Calculated properties

crystal	symmetry	case	method	result	measured
NbRu₂Ti	P4/mmm, No. 123	-	GGA-PBEsol	lattice constant a 4.373 Å; lattice constant c 3.097 Å	-
CuI₈Ni₃	C2/m, No. 12	-	PBE+D3(BJ)	lattice constant a 12.91 Å; lattice constant b 3.869 Å; lattice constant c 13.55 Å; density 6.228 g/cm³; mean distance to the nearest neighbour 2.699 Å; β of the conventional cell 98.70 °	-
GeSiW	Cm, No. 8	Bi incorporated on the Ge sublattice (Bi_Ge) (next to 1 Ge, 4 Si and 5 W), 16.7% Bi-doped	GGA-PBE	lattice constant a 12.96 Å; lattice constant b 3.323 Å; lattice constant c 8.241 Å; mean distance from the doped site to its 10 nearest neighbours 2.829 Å; change in volume per atom 4.723 %	-
C15 ZrMo2	Fd-3m	Mn substituting for Mo, 1 in 16	GGA-PBEsol	lattice constant a 7.500 Å; mean distance from the doped site to its 6 nearest neighbours 2.596 Å; change in volume per atom -1.295 %	-
HfSe₄Zr	P2₁/m, No. 11	P incorporated on the Se sublattice (P_Se) (next to 2 Hf and 1 Zr), 6.25% P-doped	PBE+D3(BJ)	lattice constant a 8.863 Å; lattice constant b 3.710 Å; lattice constant c 8.727 Å; mean distance from the doped site to its 3 nearest neighbours 2.538 Å; change in volume per atom -1.841 %	-
zinc-blende CdO	-	-	GGA-PBE	lattice constant a 5.148 Å; density 6.251 g/cm³; mean distance to the nearest neighbour 2.229 Å; mean distance from Cd to its 4 nearest neighbours 2.229 Å	CdO (Fm-3m): density = 8.1 g/cm³ (298 K)
Ge₃Si	P3m1, No. 156	-	r²SCAN	lattice constant a 3.948 Å; lattice constant c 19.58 Å	-
trigonal Se	P3₂21, No. 154	substitutional P (P_Se), 5.56% P-doped	PBE+D3(BJ)	lattice constant a 4.024 Å; lattice constant c 5.042 Å; mean distance from the doped site to its 2 nearest neighbours 2.322 Å; change in volume per atom -3.071 %	-
β-CaO₃Si	P1̄, No. 2	B incorporated on the Si sublattice (B_Si) (site 2 of 3), 1/6 substitution	GGA-PBEsol	lattice constant a 7.018 Å; lattice constant b 7.290 Å; lattice constant c 7.843 Å; mean distance from the doped site to its 4 nearest neighbours 1.473 Å; change in volume per atom -2.414 %	-
C₃Ti₂Zr	P3̄m1, No. 164	B incorporated on the C sublattice (B_C) (next to 3 Ti and 3 Zr), 1/12 substitution	r²SCAN	lattice constant a 3.173 Å; lattice constant c 7.725 Å; mean distance from the doped site to its 6 nearest neighbours 2.293 Å; change in volume per atom 0.918 %	-
Al₄CuPt₃	R3, No. 146	-	GGA-PBE	lattice constant a 6.906 Å; lattice constant c 8.486 Å	-
fcc Sn	-	-	r²SCAN	lattice constant a 4.785 Å; density 7.199 g/cm³; mean distance to the nearest neighbour 3.383 Å; shortest distance between two atoms 3.383 Å	Sn (body-centred tetragonal, I41/amd): density = 7.28 g/cm³
NbS2	-	sheet	GGA-PBE	lattice constant a 3.342 Å; height between the outermost atoms 3.124 Å	-
rock-salt AlN	-	Mg incorporated on the Al sublattice (Mg_Al), 1/27 substitution	GGA-PBEsol	lattice constant a 4.054 Å; mean distance from the doped site to its 6 nearest neighbours 2.097 Å; change in volume per atom 0.687 %	-
Mo₇N₈W	Pmm2, No. 25	-	r²SCAN	lattice constant a 2.846 Å; lattice constant b 11.42 Å; lattice constant c 4.929 Å	-
AlGa₃P₃Sb	P3m1, No. 156	-	GGA-PBEsol	lattice constant a 3.957 Å; lattice constant c 13.10 Å	-